First-principles data

SnAl<sub>5</sub>Ag<sub>12</sub> (P-62m) was studied in GAM, where its density of states N(E) averaged over approximately E<sub>F</sub> ± 0.4 eV equals 0.312 states/eV per atom.